hybrid DFT (HSE06) run on Hg2LaF7 (#71) finished: calculated direct gap Eg^dir = 3.61 eV
r2SCANh run on Na3GaTiO5 (Pna21) finished: calculated direct gap Eg^dir = 4.87 eV, volumetric mass density = 3.19 g/cm^3, energy relative to competing phases = 32 meV atom⁻¹
hybrid DFT (HSE06) run on Li4CuCl5 (C2/m) finished: calculated E_gap = 4.67 eV
DFT-PBE run on MnAgF4 (#14) finished: maximum local magnetic moment = 3.20 μ_B, magnetisation μ0M = 0.52 T, energetic preference for ferromagnetism over the lowest-lying alternative ordering = 1 meV per magnetic atom